DFT results

HfZr (Pm-3m), under an applied pressure of 3 GPa | PET-OMat-S (machine-learned potential) | relative enthalpy ΔH vs. the P-6m2 polymorph: 134.9 meV per atom